First-principles data

| crystal | system | theory | remark | transition-state energy relative to that on the clean surface, both referenced to the gas phase [eV] |
|---|---|---|---|---|
| the reaction Ir(MeCp)(cod)* → Ir(cyclo[C(CH2)CHCHCHCH])(cod)* + H* on Ir(211) precovered with 5.5 H per nm² | 1.82 nm² cell, cod: 1,5-cyclooctadiene | r²SCAN+rVV10//rev-vdW-DF2 | the same calculation in rev-vdW-DF2 missed its lab check on clean surfaces' barriers; the barrier may be far too high, as the path may not begin at the reactant's lowest pose; it binds differently on the clean surface | 1.60 |
| dissociation of adsorbed (CH3)3CNH2 into adsorbed CH3C(CH2)(CH3)NH2 and H on Rh(111) with 1.9 preadsorbed Cp ligands per nm² | A = 1.57 nm² | optB88-vdW//rev-vdW-DF2 | the same calculation in rev-vdW-DF2 missed its lab check on clean surfaces' barriers; the clean surface's cell may differ in width | 0.30 |
| the reaction Ru(C6H6)(chd)* → Ru(C6H6)* + chd* on Ru(10-15) precovered with 5.9 CO per nm² | 1.69 nm² cell, chd: 1,3-cyclohexadiene | RPBE//rev-vdW-DF2 | the barrier may be too high, as the path starts above the reactants' lowest state; DFT didn't follow the whole path; it binds differently on the clean surface | 2.93 |
| N2O* decomposition to NO* and N* on the (110) face of molybdenum carrying 2.3 acetylacetonate groups per square nanometer | 1.75 nm² cell, acac: acetylacetonate | r²SCAN+rVV10//rev-vdW-DF2 | the same calculation in rev-vdW-DF2 missed its lab check on clean surfaces' barriers; the layer has a lower arrangement that the search missed; the barrier may be too high, as the path starts above the reactants' lowest state; the layer rearranges into a higher form than its reference, and a lower one may exist; the clean surface's cell may differ in width; the clean surface's value is doubtful | 0.36 |